Cd1 S1 Se1 Sn1 (Pmm2, orthorhombic) by PBEsol (remark: doubtful) → Fermi-surface average of v_F 6.224 10⁵ m/s
Al2 Co1 Cu1 (P4/mmm, tetragonal), under 4 GPa pressure by PBE (remark: doubtful) → Fermi-surface average of v_F 5.808 10⁵ m/s
PtCoO2 (R-3m) by LDA → Fermi-surface average of v_F 5.212 10⁵ m/s
B2 IrAl (Pm-3m, cubic) by PBE → Fermi-surface average of v_F 4.345 10⁵ m/s
Hf1 Mo1 N2 (P-3m1, trigonal), uniaxially strained by +1.5% along [1-100] by PBEsol (remark: doubtful) → Fermi-surface average of v_F 3.616 10⁵ m/s
CaCuOS (Pmmm), at 10 GPa by PBE → Fermi-surface average of v_F 5.894 10⁵ m/s
Al1 Cu3 (Pmm2, orthorhombic), at the lattice parameters of NiCu3 by WC (remark: doubtful) → Fermi-surface average of v_F 8.090 10⁵ m/s
Na1 Sb1 (P63/mmc, hexagonal) by MS2 (remark: doubtful) → Fermi-surface average of v_F 3.583 10⁵ m/s
Mo1 N2 V1 (P4/mmm, tetragonal), under 20 GPa pressure by PBEsol → Fermi-surface average of v_F 4.747 10⁵ m/s
3C-silver by PBE → Fermi-surface average of v_F 13.88 10⁵ m/s, modulus of rigidity (Hill average) 27.95 GPa, Young's modulus (Voigt–Reuss–Hill average) 76.13 GPa, elastic stiffness coefficient c11 112.0 GPa, elastic stiffness coefficient c12 81.90 GPa, elastic stiffness coefficient c44 42.23 GPa [experiment: shear modulus = 30.3 GPa (293 K, isotropic aggregate), Young's modulus = 79 GPa (fcc), C11 = 124 GPa (single crystal, 300 K), C12 = 89.7 GPa (fcc, single crystal, 298 K), C44 = 45.4 GPa (fcc, single crystal, 298 K, adiabatic)]
Al1 Mo1 (Cmmm, orthorhombic), uniaxially strained by +4.5% along [100] by LDA (remark: doubtful) → Fermi-surface average of v_F 5.920 10⁵ m/s
Cu3 Pb1 (P-6m2, hexagonal) by PBEsol (remark: doubtful) → Fermi-surface average of v_F 8.097 10⁵ m/s
TiVMnFe (P4mm) by WC → Fermi-surface average of v_F 3.597 10⁵ m/s
In3 Lu1 (Pm-3m, cubic), -3.6% biaxial strain parallel to (001) by LDA (remark: doubtful) → Fermi-surface average of v_F 6.735 10⁵ m/s
WC-type vanadium nitride by PBEsol → Fermi-surface average of v_F 2.535 10⁵ m/s
Ag1 In3 (P4/mmm, tetragonal) by PBEsol → Fermi-surface average of v_F 9.722 10⁵ m/s
PdPt3 (Pm-3m) by PBEsol (remark: doubtful) → Fermi-surface average of v_F 2.917 10⁵ m/s
V2CSi (R-3m), +2.25% biaxial strain in the (0001) plane by PW91 → Fermi-surface average of v_F 2.922 10⁵ m/s
hcp gold (P63/mmc, hexagonal), under biaxial strain of +1.6% in the (11-20) plane, other dimensions fixed by PBE+D3 → Fermi-surface average of v_F 12.27 10⁵ m/s, mean in-plane stress σ_∥ (positive = tensile) 4.253 GPa
rock-salt copper(I) iodide by PBE+D3(BJ) → Fermi-surface average of v_F 3.947 10⁵ m/s, total energy with respect to the P-3m1 structure 164.2 meV atom⁻¹
ReFePtNi (Pmmm), on the lattice of MnFePtNi by LDA (VWN) (remark: doubtful) → Fermi-surface average of v_F 2.265 10⁵ m/s
Bi1 Sb1 Tl2 (P4/mmm, tetragonal) by PBE+D3 (remark: doubtful) → Fermi-surface average of v_F 6.521 10⁵ m/s
Ag1 Al1 Cu1 Ni1 (P4mm, tetragonal) by PW91 (remark: doubtful) → Fermi-surface average of v_F 6.679 10⁵ m/s
L12 PdCu3, initial space group P4/mmm, form 2 by PBE (remark: doubtful) → Fermi-surface average of v_F 6.314 10⁵ m/s